DFT results

Mn$_{5}$RuN$_{2}$ (Cmmm); r2SCAN (remark: the magnetic order is undecided); magnetic moment 0.5 Bohr magnetons per atom
Y$_{2}$Al$_{2}$C$_{3}$ (R$\bar{3}$m); r2SCAN (remark: the magnetic order is undecided); magnetic moment 0.0 Bohr magnetons per atom
Be$_{6}$BN$_{4}$ (P$\bar{3}$m1); r2SCAN; magnetic moment 0.0 Bohr magnetons per atom
BaPd(SeO$_{3}$)$_{2}$ (C2/c); HSE06; magnetic moment 0.0 Bohr magnetons per atom
H$_{3}$P$_{7}$O$_{9}$ (P1); r2SCAN; magnetic moment 0.0 Bohr magnetons per atom
GeW$_{2}$TeSe$_{4}$ (P3); r2SCAN; magnetic moment 0.0 Bohr magnetons per atom
Pt$_{2}$Ga$_{2}$Al (P$\bar{3}$m1); r²SCAN+rVV10; magnetic moment 0.0 Bohr magnetons per atom
Ba2CaO2I2 (I4/mmm); r²SCAN+rVV10; magnetic moment 0.0 Bohr magnetons per atom